Calculated properties

At the DFT-PBEsol level, MgScInAl (space group Pmmm) shows an energy of formation of -0.37 eV/atom.